Calculated properties

Calculations on InGaPAs in R3m with LDA yield a lowest Γ-point phonon frequency excluding acoustic modes (imaginary reported as negative) of 54.33 cm^-1.
Calculations on ordered InP0.5As0.5 in R3m with PBEsol (remark: without LO-TO splitting) yield a highest optical phonon frequency at Γ of 304 cm^-1.
With MACE-MPA-0 (machine-learned potential), we obtain for Ti2Nb3N5 in R-3m a Voigt–Reuss–Hill shear modulus of 120.7 GPa, a Young's modulus (Voigt–Reuss–Hill average) of 318.4 GPa, an elastic stiffness constant C11 of 471.9 GPa, an elastic stiffness constant C12 of 192.0 GPa, an elastic stiffness constant C13 of 247.4 GPa and an elastic stiffness constant C33 of 338.4 GPa.
With PBEsol, we obtain for Cr2FeCoO6 in R3 (under biaxial strain of +0.5% in the (11-20) plane) an out-of-plane strain normal to (11-20) of -0.495 %.
Calculations on Mg2Zn2SeTe3 in Pmm2 with PBE yield a calculated energy band gap of 1.26 eV.
Calculations on SnVS4 in P-3m1 with r²SCAN+rVV10 yield a calculated energy band gap of 0.00 eV.
Calculations on InAlO3 in P63/mmc (at 3 GPa) with PBEsol yield a static dielectric constant of 10.0.
With PBEsol, we obtain for Ba2F3Cl in R3m (remark: without LO-TO splitting) a highest optical phonon frequency at Γ of 299 cm^-1.
With GLLB-SC, we obtain for ordered Cd0.25Hg0.5Zn0.25S in Cm (+1.5% shear, axes [010] and [100]) a calculated minimum direct band gap of 1.080 eV.
With LDA, we obtain for ordered ZnGe0.5Si0.5N2 in P21 (biaxially strained by +1% in the (001) plane, cell otherwise fixed) a mean nearest-neighbour distance of 1.839 Å, a distance from nitrogen to the closest atom in its first coordination shell of 1.752 Å and a longest N bond length in the first coordination shell of 2.041 Å.
With PBE+D3(BJ), we obtain for WSSe in Pm (-1.2% biaxial strain in the (001) plane) a lowest Γ-point phonon frequency excluding acoustic modes (imaginary reported as negative) of 27.85 cm^-1.
Calculations on TiMoCoNi in F-43m with PET-OMat-S (machine-learned potential) yield a volume per atom of 13.0 Å³/atom.